DFT results

[r2SCAN+rVV10] CdAl2SiP4 (space group I-42m): E_form = -0.50 eV/atom
[DFT-r2SCAN] SrCa3ZnSi7 (space group P-6m2): E_form = -0.42 eV/atom
[DFT-r2SCAN] indium monosulfide (space group Pnnm): E_form = -0.70 eV/atom [experimental value: formation enthalpy -138.1 kJ/mol, or -0.7157 eV/atom (298.15 K)]
[DFT-r2SCAN] ZrNiGe (space group P-62m): E_form = -0.76 eV/atom
[DFT-r2SCAN] boron nitride (space group P63/mmc): E_form = -1.38 eV/atom [experimental value: formation enthalpy -252.3 kJ/mol (hexagonal, 300 K)]
[DFT-r2SCAN] Ni2WTe2 (space group Pnma): E_form = -0.06 eV/atom
[r2SCAN+U] NaAlCr4O8 (space group F-43m): E_form = -2.48 eV/atom
[DFT-r2SCAN] ScGa(BO3)2 (space group R-3): E_form = -2.81 eV/atom